Calculated properties

Mn<sub>5</sub>Ru (Cmmm) / r²SCAN + SOC / magnetic anisotropy constant 0.017 MJ/m³ / magnetic anisotropy energy 0.0018 meV per magnetic atom
CdGaCrO<sub>4</sub> (Imma) / r²SCAN + SOC / magnetic anisotropy constant 0.021 MJ/m³ / magnetic anisotropy energy 0.011 meV per magnetic atom
TlMnAlF<sub>6</sub> (Imma) / r²SCAN + SOC / magnetic anisotropy constant 0.0021 MJ/m³ / magnetic anisotropy energy 0.0017 meV per magnetic atom
TiMn<sub>3</sub>Ga<sub>2</sub>C<sub>2</sub> (P3m1) / r²SCAN + SOC / magnetic anisotropy constant 0.0099 MJ/m³ / magnetic anisotropy energy 0.0019 meV per magnetic atom
BaNi<sub>2</sub>Rh (R3m) / r²SCAN + SOC / magnetic anisotropy constant -0.83 MJ/m³ / magnetic anisotropy energy -0.15 meV per magnetic atom
Fe2SnBr8 (C2/m) / r²SCAN + SOC / magnetic anisotropy constant 0.042 MJ/m³ / magnetic anisotropy energy 0.047 meV per magnetic atom
InVTe<sub>3</sub> (P2<sub>1</sub>/m) / r²SCAN + SOC / magnetic anisotropy constant 0.17 MJ/m³ / magnetic anisotropy energy 0.15 meV per magnetic atom
NiIrPt<sub>2</sub> (R3m) / r²SCAN + SOC / magnetic anisotropy constant -1.93 MJ/m³ / magnetic anisotropy energy -0.68 meV per magnetic atom
Fe<sub>6</sub>ZnInN<sub>2</sub> (R-3m) / r²SCAN + SOC / magnetic anisotropy constant 1.13 MJ/m³ / magnetic anisotropy energy 0.14 meV per magnetic atom
Sc<sub>3</sub>Zr<sub>3</sub>FeTe<sub>2</sub> (P-62m) / r²SCAN + SOC / magnetic anisotropy constant 0.018 MJ/m³ / magnetic anisotropy energy 0.022 meV per magnetic atom
ScTiCoRu (P4mm) / r²SCAN + SOC / magnetic anisotropy constant -0.070 MJ/m³ / magnetic anisotropy energy -0.026 meV per magnetic atom
Co<sub>2</sub>ZnGa<sub>2</sub> (P4/mbm) / r²SCAN + SOC / magnetic anisotropy constant -0.16 MJ/m³ / magnetic anisotropy energy -0.032 meV per magnetic atom
La<sub>2</sub>Ni<sub>9</sub>Al (Cmmm) / r²SCAN + SOC / magnetic anisotropy constant 0.14 MJ/m³ / magnetic anisotropy energy 0.049 meV per magnetic atom
FeNi<sub>2</sub>Pt<sub>3</sub> (Cmmm) / r²SCAN + SOC / magnetic anisotropy constant 3.01 MJ/m³ / magnetic anisotropy energy 0.50 meV per magnetic atom / magnetic anisotropy field 8.3 T / magnetic hardness parameter 2.13 / bound on the energy product 166 kJ/m³
Fe4CoRhSi2 (P-4m2) / r²SCAN + SOC / magnetic anisotropy constant -0.14 MJ/m³ / magnetic anisotropy energy -0.016 meV per magnetic atom
Mn<sub>2</sub>ZnAl (P4/mmm) / r²SCAN + SOC / magnetic anisotropy constant -0.065 MJ/m³ / magnetic anisotropy energy -0.011 meV per magnetic atom
CoNi (P-3m1) / r²SCAN + SOC / magnetic anisotropy constant -0.23 MJ/m³ / magnetic anisotropy energy -0.015 meV per magnetic atom [lab value: Co0.5Ni0.5 (alloy, Fm-3m): magnetic anisotropy constant -0.0108 MJ/m³ (293 K, K1; composition in %)]
MgMnB<sub>4</sub> (Cmmm) / r²SCAN + SOC / magnetic anisotropy constant 0.010 MJ/m³ / magnetic anisotropy energy 0.0034 meV per magnetic atom
Cr<sub>2</sub>Rh<sub>3</sub> (I4/mmm) / r²SCAN + SOC / magnetic anisotropy constant 1.75 MJ/m³ / magnetic anisotropy energy 0.37 meV per magnetic atom
RbRhF<sub>6</sub> (R-3) / r²SCAN + SOC / magnetic anisotropy constant 0.98 MJ/m³ / magnetic anisotropy energy 0.76 meV per magnetic atom
C18H34MnN4O14 (P-1) / r²SCAN + SOC / magnetic anisotropy constant 0.0029 MJ/m³ / magnetic anisotropy energy 0.012 meV per magnetic atom
CuZnRuO<sub>4</sub> (Imma) / r²SCAN + SOC / magnetic anisotropy constant 1.50 MJ/m³ / magnetic anisotropy energy 0.36 meV per magnetic atom / magnetic anisotropy field 12 T / magnetic hardness parameter 4.52 / bound on the energy product 18 kJ/m³
Y<sub>2</sub>MnZnC (P4/mmm) / r²SCAN + SOC / magnetic anisotropy constant -0.43 MJ/m³ / magnetic anisotropy energy -0.25 meV per magnetic atom
Ni14GaSi (P4/mmm) / r²SCAN + SOC / magnetic anisotropy constant 0.19 MJ/m³ / magnetic anisotropy energy 0.017 meV per magnetic atom / magnetic anisotropy field 0.87 T / magnetic hardness parameter 0.88 / bound on the energy product 63 kJ/m³